Crystal	Space group	System	Functional	Remark	Density of states within about 0.2 eV of the Fermi level [states/eV per atom]
Ga5NiSc6 (010)	Cmmm	13.9 Å thin film	LDA	-	0.688
TiMoAl2	Imm2	(010) surface, 6.3 Å film	r²SCAN+D3(BJ)-ATM	doubtful: the average over energy may be far from the value at the Fermi level itself, and can even change the other way	0.706